Computed values

formula	symmetry	functional	density of states N(E) averaged over approximately EF ± 0.2 eV [states/eV per atom]	average Fermi velocity [10⁵ m/s]	structural energy difference relative to the Pm-3m form [meV/atom]
RhPt3	Pmmm	AM05	1.812	3.308	3.04